First-principles data

Q: What does r2SCAN-D4/SMD//B3LYP-D4 give for acid-hydrolytic Si-H bond rupture in the Si(GeH3)3-H cluster of SiGe with H3O⁺ in water (with 3 extra water molecules treated explicitly, 1 mol L⁻¹ etchant, direct pathway involving no adduct) (remark: this method missed its lab check; probably too high, as the hydronium must stay beside the bond)?
A: The Gibbs energy barrier at 25 °C (largest rise from the reactants or any minimum reached first) is 130.5 kJ/mol and the log10 of the Eyring rate per bond in s⁻¹ (25 °C, 1 mol/L of etchant) is -10.1.

Task: estimate the rev-vdW-DF2 result for an ordered monolayer of the carboxylic acid C7HF5O2 (R-COOH → RCOO* + ½ H2, R = pentafluorophenyl) on bare Ni(111) (3.21 molecules per nm², 2 per cell).
Answer: mean number of bonds to the surface 2 per molecule and mean bond length from the molecule's O to the surface's Ni 1.93 Å

Task: estimate the DFT-r2SCAN result for In on Ru's site in RuAl (Pm-3m).
Answer: Bader charge of In -0.32 e, magnetic moment of In 0 μB, relaxation volume 7.8 Å³, shortest In-Al distance 2.77 Å and shortest In-Ru distance 2.90 Å

Q: What does RPBE//r2SCAN+rVV10 give for the reaction Al(OH)2* + F* → AlF(OH)2(g) at the added Al atom (originally bonded to 5 F) on α-AlF3(01-12) with one added AlF3 unit (1.92 nm² cell) (remark: not checked against measurements)?
A: The desorption energy of the etch product is 2.42 eV.

Task: estimate the DD-PBE0 on HSE06 geometries result for a pair made of carbon incorporated on the nitrogen sublattice and calcium incorporated on the aluminum sublattice in wurtzite aluminium nitride (P6_3mc, #186) (charge -1, spin 1/2, about C3v symmetry, nucleus: Al with 3 N at 1.89 to 1.90 Å and 1 C at 1.92 Å, 1.92 Å from the atom with the most spin, mean of 3 alike) (remark: the isotropic part lacks core polarization).
Answer: isotropic ²⁷Al hyperfine coupling a -32.6 MHz and axial ²⁷Al hyperfine coupling b (A∥ = a + 2b) 1.17 MHz

Q: What does DD-r2SCAN give for a pair made of carbon incorporated on the oxygen sublattice and lanthanum incorporated on the hafnium sublattice in monoclinic hafnium(IV) oxide (P2_1/c, #14) (O site type: 4 × Hf at mean 2.20 Å, spin polarization 1 μB at q = 0 and 0 μB at q = -1) (remark: such values missed their lab check)?
A: The relaxation energy (charge 0, from the geometry of charge -1) is 1.19 eV, the Huang Rhys factor (charge 0, from the geometry of charge -1) is 32, the effective phonon energy (charge 0, along the 0/-1 configuration coordinate) is 32 meV, the relaxation energy (charge -1, from the geometry of charge 0) is 1.15 eV, the Huang Rhys factor (charge -1, from the geometry of charge 0) is 32 and the effective phonon energy (charge -1, along the 0/-1 configuration coordinate) is 30 meV.

Task: estimate the DFT-PBEsol result for a single Nb adatom on the Mg(0001) surface (remark: the same calculation in r2SCAN+rVV10 missed its lab check on barriers).
Answer: hopping diffusion barrier in the easiest direction 0.028 eV

Task: estimate the G0W0 from r2SCAN + r2SCAN relaxation energies result for a tantalum interstitial in monoclinic zirconium(IV) oxide (P2_1/c, #14) (remark: a lower state may be missing; spin-orbit coupling matters here, and is left out; less sure for a partly filled d or f shell; the host's gap may be too narrow; not converged with the cell's size; not checked against measurements).
Answer: transition level above valence band (0/-1) 4.74 eV

Q: What does transition-state theory on rev-vdW-DF2//r2SCAN+rVV10 give for the reaction O-AlMe2* + H2O2 → O-AlMe(OOH)* + CH4 (co-reactant's ligand exchange; following O-H* + AlMe3 → O-AlMe2* + CH4; the grafted Al is bonded to one O and one OH of the surface) on hydroxylated α-cristobalite SiO2(101) (single silanols, 4.9 OH/nm²) (lateral cell size 1.63 nm²) (remark: r2SCAN+rVV10 missed its lab check on barriers)?
A: The log10 of the rate constant of crossing the barrier in s⁻¹ (from the adsorbed state, 300 °C) is 7.4 and the log10 of the rate constant of crossing the barrier in s⁻¹ (from the adsorbed state, 400 °C) is 8.2.

Q: What does transition-state theory on RPBE give for a single W atom adsorbed on a pseudomorphic Mo bilayer on Ru(0001) (remark: not checked against measurements; the adatom is partly embedded, or the surface buckles under it; the added element's arrangement is assumed; the prefactor is assumed, and may be tenfold off)?
A: The rate per path of hopping in the easiest direction (25 °C) is 1.4e+06 s⁻¹, the rate per path of hopping in the easiest direction (100 °C) is 3.7e+07 s⁻¹, the rate per path of hopping in the easiest direction (250 °C) is 1.7e+09 s⁻¹ and the rate per path of hopping in the easiest direction (400 °C) is 1.6e+10 s⁻¹.

Task: estimate the spin-polarized r2SCAN+rVV10 on geometries relaxed without spin result for a shorted capacitor of polar (Pca21) ZrO2 (001) between W(110) electrodes (8 cation planes thick, bcc W strained to fit the film, abrupt single-domain model, polarization counted from cubic fluorite, with 1 O removed for each outermost cation at its top interface, polarized away from the top interface) (remark: not checked against measurements; includes any change in the interface's reconstruction).
Answer: energy change from the stoichiometric interface (relative to O2 at 0 K, uncorrected) 4.46 eV per O removed

Task: estimate the LAK on r2SCAN geometries result for an O atom (bonded to 3 Ga; to 4 Ga without the defect; 3.96 Å from the defect) at an O vacancy with one H 2.5 Å away (charge -1; as H on metal; the missing O was bonded to 3 Ga; the metals nearest to the vacant site are Ga at 1.1 Å, Ga at 1.6 Å, Ga at 2.5 Å, Ga at 3.1 Å and Ga at 3.4 Å) in am-Ga2O3 (remark: such values missed their lab check; a learned potential made the glass; metals trap two of the electrons).
Answer: quadrupole coupling C_Q of ¹⁷O 3.26 MHz

Q: What does PBEsol ΔSCF on r2SCAN geometries give for Mg on Si's site next to interstitial C in 4H-SiC (P63mc) (4H polytype, charge -2, on the Si site with 4 C at 1.88 to 1.89 Å and the C site with 4 Si at 1.88 to 1.90 Å, atom: Mg with 5 C at 2.06 to 2.18 Å, part of the defect) (remark: such values missed their lab check, which had only other elements; the frozen core may make Mg's shifts 10 to 20% too large)?
A: The core-level Mg 2p binding-energy shift (relative to Mg on Si's site at charge -2) is 0.47 eV.

Task: estimate the HSE06-D3(BJ)//r2SCAN+rVV10 with a CCSD(T) cluster correction result for the etch step (*N)2(*NH)Si(OH) + HF(g) + NH3(g) → (*N)2SiF(OH)···*NH2 + NH3(g) (HF adding across the Si-N back bond (to *NH), with NH3 as the proton's relay) on β-Si3N4(0001) with OH and NH coverages of 6.0 and 6.0 nm⁻² (1.50 nm² slab model) (remark: not checked against measurements; the surface is metastable, as it has a lower form).
Answer: reaction energy (from the separated reactants to the separated products) 0.53 eV, reaction energy (from the separated reactants to the adsorbed products, before desorption) -0.15 eV and desorption energy of the gaseous product 0.68 eV

Q: What does B3LYP-D4/C-PCM with no outer waters give for the [Co(C3H4N2)3(H2O)3]2+ cation in aqueous media (octahedral, quartet, ligand bound by 3 ring N, protonated at ring N ×3; ligand, in any protonation state: imidazole)?
A: The O-H bond length of the most positive H is 0.970 Å, the zero-point energy is 768.9 kJ/mol and the coordination number of Co is 6.

Task: estimate the RPBE result for a supported Ag_3 cluster on W(110) with a half-monolayer (2×1) adlayer of O in 3-fold hollows (before reaction with the surface) (remark: the same calculation in r2SCAN+rVV10 missed its lab check).
Answer: energy of the heaped or upright form less the flat-lying form 0.27 eV

Q: What does r2SCAN+rVV10 give for the etch step H(g) → H (on its neighbour C), with the surface's C-C parted (the first reaction of H• near the C-C back bond of (*C)2(*CH)CH) on diamond(100)-2×1 with two H per surface dimer, one on each atom (A = 1.01 nm² per surface cell)?
A: The zero-point correction to the activation barrier (from the adsorbed state) is 0.09 eV, the zero-point correction to the transition-state energy (relative to the separated reactants) is 0.12 eV, the zero-point correction to the adsorption energy before reaction is 0.03 eV and the zero-point correction to the reaction energy (from the separated reactants to the product) is 0.31 eV.

Task: estimate the transition-state theory on r2SCAN+rVV10 result for the reaction Pt(MeCp)Me3 → C9H15Pt* + H* (dissociative adsorption) on unpassivated Pt(111) surface (lateral cell area of 1.07 nm²) (remark: this method missed its lab check on barriers; a more strongly bound state lies off this path; its electronic state is in doubt).
Answer: log10 of the rate constant of crossing the barrier in s⁻¹ (from the adsorbed state, 100 °C) 4.6, log10 of the rate constant of crossing the barrier in s⁻¹ (from the adsorbed state, 200 °C) 6.3, log10 of the rate constant of crossing the barrier in s⁻¹ (from the adsorbed state, 300 °C) 7.4 and log10 of the rate constant of crossing the barrier in s⁻¹ (from the adsorbed state, 400 °C) 8.2

Task: estimate the DFT-PBEsol result for orthorhombic (oIII, Pca2_1) HfO2 with 3.12% of its oxygen sites left vacant without charge compensation (biaxially strained (0%) (111) film, Hf32O62 cell, single-domain reversal with the polar and non-polar spacer layers swapping roles) (remark: not checked against measurements).
Answer: energy of the reversed state relative to the start, with the dopants left in place 13.1 meV per formula unit and spontaneous polarization (half the charge switched along c) 55.2 μC/cm²

Q: What does rev-vdW-DF2 give for the reaction Co(cyclo[C(CHCH3)CHCHCHCH])(EtCp)* → Co(EtCp)* + cyclo[C(CHCH3)CHCHCHCH]* on Si-terminated CoSi2(111) precovered with 16.1 Si per nm² (lateral cell area: 1.49 nm²) (remark: this method missed its lab check on clean surfaces' barriers; DFT didn't follow the whole path)?
A: The activation barrier from the adsorbed reactant is 1.76 eV and the reverse activation barrier from the separately adsorbed products is 3.06 eV.

Task: estimate the DFT-r2SCAN result for a pair made of boron incorporated on the magnesium sublattice and scandium incorporated on the magnesium sublattice in rock-salt magnesium monoxide (defect charge 0, C1 point symmetry).
Answer: mean distance from B to 2 O neighbours (for the defect's B) 1.487 Å and net spin moment 0 μB

Task: estimate the optB88-vdW//rev-vdW-DF2 result for SiHCl3 adsorbed on Co/Si-terminated CoSi(100) precovered with 2.6 acac per nm² (1.56 nm² cell, acac: acetylacetonate) (remark: the same calculation in rev-vdW-DF2 missed its lab check on clean surfaces; a pose with a barely broken bond is lower; an adsorbed state may be short-lived; it may split as it lands; the clean surface's cell may differ in width; it binds differently on the clean surface).
Answer: change in adsorption energy from the clean surface (positive if weaker) 0.49 eV

Task: estimate the DFT-r2SCAN result for the 12 O atoms (those within 4 Å of the defect) at an O vacancy (charge 0; the missing O was bonded to 4 Zn; nearest metals Zn at 1.5 Å, Zn at 1.6 Å, Zn at 1.7 Å, Zn at 2.9 Å and Zn at 3.2 Å) in amorphous phase of In-Ga-Zn-O with 5:1:6 cation stoichiometry (remark: not checked against measurements; a learned potential made the glass).
Answer: mean initial-state O 1s binding-energy shift (relative to the same atoms without the defect) -0.02 eV

Q: What does DLPNO-CCSD(T)/CBS//B3LYP-D4 plus ωB97M-V/SMD solvation give for the aqueous cleavage of the Si-O bond of Si(OSiH3)(OH)2-OH (a cluster model of SiO2) by two HF (3 further explicit waters, etchant at 1 mol/L, its parts already together, associative path) (remark: this method missed its lab check)?
A: The Gibbs energy of the reactant complex relative to the separated reactants (25 °C) is 31.4 kJ/mol, the Gibbs energy of the first transition state relative to the separated reactants (Si-F forms and H transfer, 25 °C) is 66.7 kJ/mol, the Gibbs energy of the first intermediate relative to the separated reactants (adduct, 25 °C) is 47.1 kJ/mol, the Gibbs energy of the second transition state relative to the separated reactants (3 H transfers, 25 °C) is 52.6 kJ/mol, the Gibbs energy of the second intermediate relative to the separated reactants (adduct, 25 °C) is 21.0 kJ/mol and the Gibbs energy of the third intermediate relative to the separated reactants (adduct, 25 °C) is 24.5 kJ/mol.